Relaxed structures from a DFT study of BeTe (F-43m); in tension along [110]

They can include metastable forms, forms that only their symmetry keeps from distorting, and reference structures, such as a clean host or a free molecule. Many lattices were held, and may come from another functional.

The crystal (BeTe), relaxed in r2SCAN with its tensile strain held at 1% and its other strains free:
{"group": "Imm2", "cell": {"a": 4.003, "b": 4.044, "c": 5.641}, "sites": [["Be", "2a", 0, 0, 0.9994], ["Te", "2b", 0, 0.5, 0.7506]]}

The crystal (BeTe), relaxed in r2SCAN with its tensile strain held at 2.5% and its other strains free:
{"group": "Imm2", "cell": {"a": 4.001, "b": 4.104, "c": 5.61}, "sites": [["Be", "2b", 0, 0.5, 0.9986], ["Te", "2a", 0, 0, 0.7514]]}

The crystal (BeTe), relaxed in r2SCAN with its tensile strain held at 5% and its other strains free:
{"group": "Imm2", "cell": {"a": 3.999, "b": 4.204, "c": 5.552}, "sites": [["Be", "2a", 0, 0, 0.9974], ["Te", "2b", 0, 0.5, 0.7526]]}

The crystal (BeTe), relaxed in r2SCAN with its tensile strain held at 7.5% and its other strains free:
{"group": "Imm2", "cell": {"a": 3.997, "b": 4.304, "c": 5.495}, "sites": [["Be", "2a", 0, 0, 0.9963], ["Te", "2b", 0, 0.5, 0.7537]]}

The crystal (BeTe), relaxed in r2SCAN with its tensile strain held at 10% and its other strains free:
{"group": "Imm2", "cell": {"a": 3.996, "b": 4.405, "c": 5.436}, "sites": [["Be", "2a", 0, 0, 0.9954], ["Te", "2b", 0, 0.5, 0.7546]]}

The crystal (BeTe), relaxed in r2SCAN with its tensile strain held at 12.5% and its other strains free:
{"group": "Imm2", "cell": {"a": 3.995, "b": 4.505, "c": 5.376}, "sites": [["Be", "2a", 0, 0, 0.9945], ["Te", "2b", 0, 0.5, 0.7555]]}

The crystal (BeTe), relaxed in r2SCAN with its tensile strain held at 15% and its other strains free:
{"group": "Imm2", "cell": {"a": 3.995, "b": 4.605, "c": 5.316}, "sites": [["Be", "2a", 0, 0, 0.9938], ["Te", "2b", 0, 0.5, 0.7562]]}

The crystal (BeTe), relaxed in r2SCAN with its tensile strain held at 17.5% and its other strains free:
{"group": "Imm2", "cell": {"a": 3.995, "b": 4.705, "c": 5.255}, "sites": [["Be", "2a", 0, 0, 0.9932], ["Te", "2b", 0, 0.5, 0.7568]]}

The crystal (BeTe), relaxed in r2SCAN with its tensile strain held at 20% and its other strains free:
{"group": "Imm2", "cell": {"a": 3.995, "b": 4.805, "c": 5.194}, "sites": [["Be", "2b", 0, 0.5, 0.9928], ["Te", "2a", 0, 0, 0.7572]]}

The crystal (BeTe), relaxed in r2SCAN with its tensile strain held at 22.5% and its other strains free:
{"group": "Imm2", "cell": {"a": 3.995, "b": 4.905, "c": 5.134}, "sites": [["Be", "2b", 0, 0.5, 0.9924], ["Te", "2a", 0, 0, 0.7576]]}

The crystal (BeTe), relaxed in r2SCAN with its tensile strain held at 27.5% and its other strains free:
{"group": "Imm2", "cell": {"a": 3.994, "b": 5.105, "c": 5.016}, "sites": [["Be", "2b", 0, 0.5, 0.9919], ["Te", "2a", 0, 0, 0.7581]]}

The crystal (BeTe), relaxed in r2SCAN with its tensile strain held at 30% and its other strains free:
{"group": "Imm2", "cell": {"a": 3.994, "b": 5.205, "c": 4.958}, "sites": [["Be", "2b", 0, 0.5, 0.9917], ["Te", "2a", 0, 0, 0.7583]]}

The crystal (BeTe), relaxed in r2SCAN with its tensile strain held at 32.5% and its other strains free:
{"group": "Imm2", "cell": {"a": 3.993, "b": 5.306, "c": 4.9}, "sites": [["Be", "2a", 0, 0, 0.9915], ["Te", "2b", 0, 0.5, 0.7585]]}

The crystal (BeTe), relaxed in r2SCAN with its tensile strain held at 25% and its other strains free:
{"group": "Imm2", "cell": {"a": 3.994, "b": 5.005, "c": 5.075}, "sites": [["Be", "2b", 0, 0.5, 0.9921], ["Te", "2a", 0, 0, 0.7579]]}

The crystal (BeTe), relaxed in PBEsol with its tensile strain held at 1% and its other strains free:
{"group": "Imm2", "cell": {"a": 3.967, "b": 4.008, "c": 5.59}, "sites": [["Be", "2b", 0, 0.5, 0.9993], ["Te", "2a", 0, 0, 0.7507]]}

The crystal (BeTe), relaxed in PBEsol with its tensile strain held at 2.5% and its other strains free:
{"group": "Imm2", "cell": {"a": 3.965, "b": 4.068, "c": 5.557}, "sites": [["Be", "2b", 0, 0.5, 0.9983], ["Te", "2a", 0, 0, 0.7517]]}

The crystal (BeTe), relaxed in PBEsol with its tensile strain held at 5% and its other strains free:
{"group": "Imm2", "cell": {"a": 3.963, "b": 4.167, "c": 5.496}, "sites": [["Be", "2a", 0, 0, 0.9968], ["Te", "2b", 0, 0.5, 0.7532]]}

The crystal (BeTe), relaxed in PBEsol with its tensile strain held at 7.5% and its other strains free:
{"group": "Imm2", "cell": {"a": 3.961, "b": 4.266, "c": 5.436}, "sites": [["Be", "2a", 0, 0, 0.9954], ["Te", "2b", 0, 0.5, 0.7546]]}

The crystal (BeTe), relaxed in PBEsol with its tensile strain held at 10% and its other strains free:
{"group": "Imm2", "cell": {"a": 3.961, "b": 4.365, "c": 5.372}, "sites": [["Be", "2a", 0, 0, 0.9941], ["Te", "2b", 0, 0.5, 0.7559]]}

The crystal (BeTe), relaxed in PBEsol with its tensile strain held at 12.5% and its other strains free:
{"group": "Imm2", "cell": {"a": 3.96, "b": 4.465, "c": 5.305}, "sites": [["Be", "2a", 0, 0, 0.9928], ["Te", "2b", 0, 0.5, 0.7572]]}

The crystal (BeTe), relaxed in PBEsol with its tensile strain held at 15% and its other strains free:
{"group": "Imm2", "cell": {"a": 3.961, "b": 4.564, "c": 5.236}, "sites": [["Be", "2b", 0, 0.5, 0.9916], ["Te", "2a", 0, 0, 0.7584]]}

The crystal (BeTe), relaxed in PBEsol with its tensile strain held at 17.5% and its other strains free:
{"group": "Imm2", "cell": {"a": 3.961, "b": 4.663, "c": 5.164}, "sites": [["Be", "2b", 0, 0.5, 0.9905], ["Te", "2a", 0, 0, 0.7595]]}

The crystal (BeTe), relaxed in PBEsol with its tensile strain held at 20% and its other strains free:
{"group": "Imm2", "cell": {"a": 3.963, "b": 4.762, "c": 5.089}, "sites": [["Be", "2b", 0, 0.5, 0.9893], ["Te", "2a", 0, 0, 0.7607]]}

The crystal (BeTe), relaxed in PBEsol with its tensile strain held at 22.5% and its other strains free:
{"group": "Imm2", "cell": {"a": 3.964, "b": 4.862, "c": 5.012}, "sites": [["Be", "2a", 0, 0, 0.9881], ["Te", "2b", 0, 0.5, 0.7619]]}

The crystal (BeTe), relaxed in PBEsol with its tensile strain held at 25% and its other strains free:
{"group": "Imm2", "cell": {"a": 3.965, "b": 4.961, "c": 4.931}, "sites": [["Be", "2a", 0, 0, 0.9868], ["Te", "2b", 0, 0.5, 0.7632]]}

The crystal (BeTe), relaxed in PBEsol with its tensile strain held at 30% and its other strains free:
{"group": "Imm2", "cell": {"a": 3.964, "b": 5.159, "c": 4.757}, "sites": [["Be", "2b", 0, 0.5, 0.9837], ["Te", "2a", 0, 0, 0.7663]]}

The crystal (BeTe), relaxed in PBEsol with its tensile strain held at 32.5% and its other strains free:
{"group": "Imm2", "cell": {"a": 3.961, "b": 5.258, "c": 4.663}, "sites": [["Be", "2b", 0, 0.5, 0.9817], ["Te", "2a", 0, 0, 0.7683]]}

The crystal (BeTe), relaxed in PBEsol with its tensile strain held at 35% and its other strains free:
{"group": "Imm2", "cell": {"a": 3.956, "b": 5.358, "c": 4.564}, "sites": [["Be", "2b", 0, 0.5, 0.9791], ["Te", "2a", 0, 0, 0.7709]]}

The crystal (BeTe), relaxed in PBEsol with its tensile strain held at 27.5% and its other strains free:
{"group": "Imm2", "cell": {"a": 3.965, "b": 5.06, "c": 4.844}, "sites": [["Be", "2a", 0, 0, 0.9852], ["Te", "2b", 0, 0.5, 0.7648]]}

The crystal (BeTe), relaxed in RPBE with its tensile strain held at 1% and its other strains free:
{"group": "Imm2", "cell": {"a": 4.043, "b": 4.085, "c": 5.7}, "sites": [["Be", "2b", 0, 0.5, 0.9995], ["Te", "2a", 0, 0, 0.7505]]}

The crystal (BeTe), relaxed in RPBE with its tensile strain held at 2.5% and its other strains free:
{"group": "Imm2", "cell": {"a": 4.041, "b": 4.145, "c": 5.669}, "sites": [["Be", "2a", 0, 0, 0.9987], ["Te", "2b", 0, 0.5, 0.7513]]}

The crystal (BeTe), relaxed in RPBE with its tensile strain held at 5% and its other strains free:
{"group": "Imm2", "cell": {"a": 4.039, "b": 4.247, "c": 5.619}, "sites": [["Be", "2b", 0, 0.5, 0.9975], ["Te", "2a", 0, 0, 0.7525]]}

The crystal (BeTe), relaxed in RPBE with its tensile strain held at 7.5% and its other strains free:
{"group": "Imm2", "cell": {"a": 4.036, "b": 4.348, "c": 5.564}, "sites": [["Be", "2a", 0, 0, 0.9966], ["Te", "2b", 0, 0.5, 0.7534]]}

The crystal (BeTe), relaxed in RPBE with its tensile strain held at 10% and its other strains free:
{"group": "Imm2", "cell": {"a": 4.034, "b": 4.449, "c": 5.512}, "sites": [["Be", "2a", 0, 0, 0.9958], ["Te", "2b", 0, 0.5, 0.7542]]}

The crystal (BeTe), relaxed in RPBE with its tensile strain held at 12.5% and its other strains free:
{"group": "Imm2", "cell": {"a": 4.032, "b": 4.55, "c": 5.458}, "sites": [["Be", "2b", 0, 0.5, 0.9951], ["Te", "2a", 0, 0, 0.7549]]}

The crystal (BeTe), relaxed in RPBE with its tensile strain held at 15% and its other strains free:
{"group": "Imm2", "cell": {"a": 4.031, "b": 4.651, "c": 5.405}, "sites": [["Be", "2a", 0, 0, 0.9945], ["Te", "2b", 0, 0.5, 0.7555]]}

The crystal (BeTe), relaxed in RPBE with its tensile strain held at 17.5% and its other strains free:
{"group": "Imm2", "cell": {"a": 4.03, "b": 4.752, "c": 5.351}, "sites": [["Be", "2b", 0, 0.5, 0.9941], ["Te", "2a", 0, 0, 0.7559]]}

The crystal (BeTe), relaxed in RPBE with its tensile strain held at 20% and its other strains free:
{"group": "Imm2", "cell": {"a": 4.029, "b": 4.853, "c": 5.299}, "sites": [["Be", "2a", 0, 0, 0.9938], ["Te", "2b", 0, 0.5, 0.7562]]}

The crystal (BeTe), relaxed in RPBE with its tensile strain held at 22.5% and its other strains free:
{"group": "Imm2", "cell": {"a": 4.028, "b": 4.954, "c": 5.247}, "sites": [["Be", "2b", 0, 0.5, 0.9936], ["Te", "2a", 0, 0, 0.7564]]}

The crystal (BeTe), relaxed in RPBE with its tensile strain held at 27.5% and its other strains free:
{"group": "Imm2", "cell": {"a": 4.026, "b": 5.157, "c": 5.147}, "sites": [["Be", "2a", 0, 0, 0.9935], ["Te", "2b", 0, 0.5, 0.7565]]}

The crystal (BeTe), relaxed in RPBE with its tensile strain held at 30% and its other strains free:
{"group": "Imm2", "cell": {"a": 4.024, "b": 5.258, "c": 5.1}, "sites": [["Be", "2b", 0, 0.5, 0.9937], ["Te", "2a", 0, 0, 0.7563]]}

The crystal (BeTe), relaxed in RPBE with its tensile strain held at 25% and its other strains free:
{"group": "Imm2", "cell": {"a": 4.027, "b": 5.055, "c": 5.199}, "sites": [["Be", "2b", 0, 0.5, 0.9936], ["Te", "2a", 0, 0, 0.7564]]}
